Simulation summary

4H-SiC (P63mc) (-3.6% biaxial strain in the (0001) plane, other dimensions held) was studied in PET-OMat-S (machine-learned potential), where its strain energy equals 54.28 meV/atom and its average in-plane normal stress (+ tensile, − compressive) equals -24.74 GPa.
TiNiCuAl (F-43m) (-0.5% biaxial strain in the (001) plane) was studied in MACE-MPA-0 (machine-learned potential), where its strain energy equals 0.272 meV/atom and its average in-plane normal stress (+ tensile, − compressive) equals -0.653 GPa.
Within optB86b-vdW, ordered Cd₀.₂Mg₀.₈S₀.₈Se₀.₂ (I4̄m2) (biaxially strained by -4.5% in the (110) plane, cell otherwise fixed) is found to have a strain energy of 39.80 meV/atom and an average in-plane normal stress (+ tensile, − compressive) of -6.353 GPa.
Ag₂CdGeTe₂Se₂ (C2) ((100) plane strained biaxially by +0.75%) was studied in r2SCAN, where its strain energy equals 0.423 meV/atom and its average in-plane normal stress (+ tensile, − compressive) equals 0.306 GPa.
Within rVV10, Zr3SSe5 (P3m1) (-1% biaxial strain in the (0001) plane) is found to have a strain energy of 2.119 meV/atom and an average in-plane normal stress (+ tensile, − compressive) of -1.350 GPa.
thortveitite-type Sc₂Ge₂O₇ ((100) plane strained biaxially by +3%) was studied in rigid-ion Morse (force field), where its strain energy equals 17.76 meV/atom and its average in-plane normal stress (+ tensile, − compressive) equals 7.322 GPa.
Within r²SCAN+SOC, chalcopyrite AgInTe₂ ((100) plane strained biaxially by -0.8%) is found to have a strain energy of 0.555 meV/atom and an average in-plane normal stress (+ tensile, − compressive) of -0.328 GPa.
Within PBEsol, tetragonal PtS (-1.5% uniaxial deformation along [100]) is found to have a strain energy of 2.179 meV/atom and a tension-positive uniaxial stress of -2.283 GPa.
Within LDA, Mg5S3SeTe (Imm2) (+4.5% shear strain between [100] and [010]) is found to have a strain energy of 1.779 meV/atom and a τ_shear of 0.508 GPa.
Within PET-OMat-S (machine-learned potential), TaPt₈ (I4/mmm) (-1.6% uniaxial deformation along [100]) is found to have a strain energy of 3.088 meV/atom and a tension-positive uniaxial stress of -4.106 GPa.
InAl2P3 (Imm2) (+1.2% biaxial strain in the (001) plane) was studied in r2SCAN, where its strain energy equals 2.386 meV/atom and its average in-plane normal stress (+ tensile, − compressive) equals 1.440 GPa.
Within PBEsol, InAlWO₆ (P3̄1c) ((0001) plane strained biaxially by +3%) is found to have a strain energy of 21.73 meV/atom and an average in-plane normal stress (+ tensile, − compressive) of 10.31 GPa.
B₂NP (P3m1) ((112̄0) plane strained biaxially by -1.5%) was studied in PBEsol, where its strain energy equals 7.730 meV/atom and its average in-plane normal stress (+ tensile, − compressive) equals -9.636 GPa.
Within r²SCAN-L, SrOs₂O₆ (P3̄1m) (biaxially strained by +1.5% in the (0001) plane, cell otherwise fixed) is found to have a strain energy of 5.903 meV/atom and an average in-plane normal stress (+ tensile, − compressive) of 5.045 GPa.
Within rVV10, monoclinic Ba₂BiSbO₆ (+2% uniaxial deformation along [100]) is found to have a strain energy of 2.994 meV/atom and a tension-positive uniaxial stress of 3.030 GPa.
Al2TeSe4 (I4/m) (-3% uniaxial strain along [110]) was studied in r2SCAN, where its strain energy equals 2.845 meV/atom and its tension-positive uniaxial stress equals -1.176 GPa.
delafossite ScCuO2 (R-3m) (-2.4% uniaxial strain along [1-100]) was studied in PBEsol, where its strain energy equals 4.108 meV/atom and its tension-positive uniaxial stress equals -4.363 GPa.
Within SevenNet-0+D3(BJ) (machine-learned potential), Sr₃PbSe₄ (P4/mmm) ((001) plane strained biaxially by +1%) is found to have a strain energy of 1.981 meV/atom and an average in-plane normal stress (+ tensile, − compressive) of 1.034 GPa.
Within SCAN+rVV10, CdHfN2 (R-3m) (+1.6% biaxial strain in the (0001) plane) is found to have a strain energy of 8.384 meV/atom and an average in-plane normal stress (+ tensile, − compressive) of 7.068 GPa.
Within r²SCAN+rVV10, InS (Pnnm) ((100) plane strained biaxially by +1%) is found to have a strain energy of 0.939 meV/atom and an average in-plane normal stress (+ tensile, − compressive) of 0.648 GPa.
NiAs-type ScTe (biaxially strained by +2% in the (112̄0) plane, cell otherwise fixed) was studied in MACE-MPA-0 (machine-learned potential), where its strain energy equals 8.975 meV/atom and its average in-plane normal stress (+ tensile, − compressive) equals 2.594 GPa.
Within PET-OMat-S (machine-learned potential), Sc3In2Al2N7 (R-3m) (-2% biaxial strain in the (0001) plane) is found to have a strain energy of 13.63 meV/atom and an average in-plane normal stress (+ tensile, − compressive) of -10.24 GPa.
Within PBEsol, K₂HgSiSe₄ (I4̄2m) (-2.4% uniaxial deformation along [001]) is found to have a strain energy of 3.277 meV/atom and a tension-positive uniaxial stress of -1.633 GPa.
Within r2SCAN, ordered Ge₀.₁₂₅Si₀.₈₇₅ (P4̄m2) ((001) plane strained biaxially by +1.5%) is found to have a strain energy of 4.974 meV/atom and an average in-plane normal stress (+ tensile, − compressive) of 2.584 GPa.